First-principles data

* CrAlO$_2$Cl$_2$ (space group #25), Mn at the Cr position, 1 in 4: r²SCAN+rVV10 total magnetic moment per cell 13 Bohr magnetons, largest local spin magnetic moment μ$_{spin}$ 3.828 Bohr magnetons
* spinel GeFe$_2$O$_4$, Cu at the Ge position, 1 in 4: PBE (remark: doubtful) substitution energy E$_{sub}$ 1.37 eV
* Hf$_3$MoW$_2$C$_3$N$_3$ (space group #157): MACE-MPA-0 (machine-learned potential) bulk modulus B$_0$ 222 GPa
* 4H-SiC(10-10) surface, 5.3 Å film, hydrogen-capped: HSE06@PBE EA 1.52 eV
* CaHfNi2C2 (space group P-4m2), neutral Ca vacancy, 24-atom cell: LDA average outward displacement of the defect's nearest neighbors 0.003 Å, max. displacement of host atoms 0.100 Å
* Sn$_4$P$_3$(10-11) surface (space group #166), 10.4 Å film: PBE average nearest-neighbour interatomic distance 2.665 Å, film thickness measured between the outermost atomic centers 9.640 Å, min. internuclear distance 2.612 Å
* ordered HgSe$_{0.5}$Te$_{0.5}$(11-20) surface (space group #156), 6.6 Å film: HSEsol calculated bandgap 1.77 eV
* WSeTe (space group #156), neutral Te on the Se site (site 3 of 4), 36-atom cell: optB88-vdW calculated widest DOS gap near the Fermi level E$_F$ 0.261 eV, calculated gap between the highest occupied and lowest unoccupied levels 0.261 eV
* ordered Sn$_{0.5}$Si$_{0.5}$O$_2$ (space group #20): PBEsol ΔE$_f$ -2.05 eV atom⁻¹
* CsRbPtI$_6$ (space group #216): LAK (remark: doubtful) directional harmonic mean hole mass ⟨1/m$_h$*⟩⁻¹ 0.877 m_e
* argutite (GeO$_2$), (110)-oriented surface, 12.5 Å film: revPBE+D3 ionization potential 7.70 eV
* InSb-I(110) surface, 11.7 Å film: PBE calculated bandgap 0.50 eV; vs measured: bulk InSb (cubic, F-43m): band gap 0.18 eV (300 K)